DFT results

Q: What does transition-state theory on rev-vdW-DF2//r2SCAN+rVV10 give for H2 adsorbed on amorphous HfO2 at an OH density of 6.7 per nm² on which Ru(dmpd)2 has reacted with a surface O-H* to give O-Ru(dmpd)* and Hdmpd (in-plane cell area 1.19 nm², pressure of the gas 10 Pa) (remark: not checked against measurements; one patch of a glass that a learned potential made; the precursor's own reaction is doubtful)?
A: The common logarithm of the fraction of sites occupied by the intact molecule at equilibrium at 250 °C, disregarding reactions is -8.0.

Q: What does transition-state theory on rev-vdW-DF2//r2SCAN+rVV10 give for tris(cyclopentadienyl)lanthanum adsorbed on a full inhibitor layer of aniline (bound by aniline → C6H6N* + ½ H2; 4.5 per nm²), less one molecule per cell, on clean TiN (100) facet (in-plane cell area 1.78 nm², pressure of the gas 10 Pa) (remark: not checked against measurements; with estimated vibrations)?
A: The common logarithm of the fraction of sites occupied by the intact molecule at equilibrium at 250 °C, disregarding reactions is -6.3.